Computed values

Calculations on a dilute Ca solute in CsCl-type RuSi in Pm-3m with DFT-r2SCAN (remark: it replaces Si; with a chemical potential of -1.3 eV for the replaced atom) yield a dissolution energy from the elemental solute of -0.08 eV.
Calculations on a (110)-oriented Mg2MoN4Zn surface in #121 (terminated by a half layer of Mg, with N beneath, from the bulk band edges) with DFT-r2SCAN yield an ionization potential (IP) of 5.67 eV.